{"compound": "SnO", "system": "ultrathin sheet", "method": "PBEsol", "E_vac − E_CBM [eV]": 2.53}